We ran GGA-PBE on Cs4Sb3As3 (space group No. 8) and found that its electron band mass is 0.67 m0.
When Rb2B2SeS5 (space group P21) is calculated with DFT-LDA, the electron band mass is 1.40 m0.
When Ti2ZrHfPb4O12 (space group No. 107) is calculated with GGA-PBE, the electron band mass is 0.82 m0.
We ran GGA-PBEsol on barium bismuth niobium oxide (Ba2BiNbO6) (space group No. 87) and found that its electron band mass is 0.56 m0.
When lithium silver fluoride (Li3Ag2F5) (space group No. 71) is calculated with GGA-PBE, the electron band mass is 0.58 m0.
We ran revTPSS on Li4ZrTiSi2O10 (space group P4mm) and found that its electron band mass is 1.84 m0.
We ran PW91 on Y2TaSbO8 (space group P2) and found that its electron band mass is 1.05 m0.
When fluorite CdF2 (space group No. 225) is calculated with GGA-PBE, the electron band mass is 0.38 m0. In the lab, CdF2 (Fm-3m) shows an electron mass of 0.4 m_e.